H⁺ fragment ion production via e⁻ + HNiPr2 → (CH3)2CHNHCH(CH2)CH3 + H⁺ + 2e⁻ in the gas phase, parent molecule: diisopropylamine | ωB97M-V//ωB97X-D3(BJ) | thermochemical reaction threshold ΔE(0 K): 17.76 eV
TiClI + Cl⁻ channel of DEA to gaseous TiCl2I | B2GP-PLYP-D3(BJ)//ωB97X-D3(BJ) (remark: not checked against measurements) | thermochemical reaction threshold ΔE(0 K): 0.93 eV
electron-impact cracking of GeH2(OH)2 gas to GeH(OH)2⁺ + H + 2e⁻ | PBE0-D3(BJ)//ωB97X-D3(BJ) (remark: not checked against measurements) | thermochemical reaction threshold ΔE(0 K): 10.85 eV
O⁻ + ReF5⁺ ion-pair channel of gas-phase ReOF5 under electron impact | ωB97M-V//ωB97X-D3(BJ) (remark: not checked against measurements) | thermochemical reaction threshold ΔE(0 K): 13.54 eV
gas-phase dissociative ionization e⁻ + Ph → C6H4 (SMILES c1ccccc#1) + H⁺ + 2 e⁻, parent molecule: phenyl radical | ωB97M-V//ωB97X-D3(BJ) (remark: not checked against measurements) | thermochemical reaction threshold ΔE(0 K): 17.08 eV
Cl atom elimination from C2H3Cl upon gas-phase electron capture to leave the C2H3⁻ anion, parent molecule: chloroethylene | r²SCAN-D4//ωB97X-D3(BJ) (remark: not checked against measurements) | thermochemical reaction threshold ΔE(0 K): 3.45 eV
gas-phase dissociative electron attachment e⁻ + C5F12 → n-C3F7⁻ + C2F5, parent molecule: perfluoropentane | PBE0-D3(BJ)//ωB97X-D3(BJ) (remark: not checked against measurements) | thermochemical reaction threshold ΔE(0 K): 1.62 eV
the gas-phase dissociative ionization e⁻ + OMCTS → C8H23O4Si4⁺ (SMILES [CH2][Si]1(C)O[Si](C)(C)O[Si](C)(C)O[Si](C)(C)O1) (rearranged) + H + 2 e⁻, parent molecule: octamethylcyclotetrasiloxane | B2GP-PLYP-D3(BJ)//ωB97X-D3(BJ) (remark: not checked against measurements) | thermochemical reaction threshold ΔE(0 K): 9.54 eV
the gas-phase dissociative electron attachment e⁻ + SiHFClI → SiHClI + F⁻ | r²SCAN-D4//ωB97X-D3(BJ) (remark: not checked against measurements) | thermochemical reaction threshold ΔE(0 K): 3.02 eV
MoCl + F⁻ channel of DEA to gaseous MoFCl | r²SCAN-D4//ωB97X-D3(BJ) (remark: not checked against measurements) | thermochemical reaction threshold ΔE(0 K): 1.84 eV
gas-phase ion-pair formation e⁻ + SiF(NMe2)3 → Si(NMe2)3⁺ + F⁻ + e⁻ | r²SCAN-D4//ωB97X-D3(BJ) (remark: not checked against measurements) | thermochemical reaction threshold ΔE(0 K): 8.54 eV
dissociative (e,2e) ionization of gas-phase GeH2(GeH3) to GeH3⁺ and neutral GeH2 | PBE0-D3(BJ)//ωB97X-D3(BJ) (remark: not checked against measurements) | thermochemical reaction threshold ΔE(0 K): 10.03 eV
IrH⁻ formation through loss of neutral PF3 in DEA to gaseous IrH(PF3) | CCSD(T)//ωB97X-D3(BJ) (remark: not checked against measurements; includes a large, rough spin-orbit shift) | thermochemical reaction threshold ΔE(0 K): 1.02 eV
gas-phase dissociative ionization e⁻ + tBuSH → (CH3)2CSH + CH3⁺ + 2 e⁻, parent molecule: tert-butanethiol | B2GP-PLYP-D3(BJ)//ωB97X-D3(BJ) (remark: not checked against measurements) | thermochemical reaction threshold ΔE(0 K): 13.17 eV
gas-phase dissociative electron attachment e⁻ + GaMe2(NMe2) → GaMe2 + NMe2⁻ | PBE0-D3(BJ)//ωB97X-D3(BJ) (remark: not checked against measurements) | thermochemical reaction threshold ΔE(0 K): 2.87 eV
electron-induced fragmentation of gas-phase SiH into H⁺, a neutral silicon atom and 2 outgoing electrons | ωB97M-V//ωB97X-D3(BJ) (remark: not checked against measurements) | thermochemical reaction threshold ΔE(0 K): 16.55 eV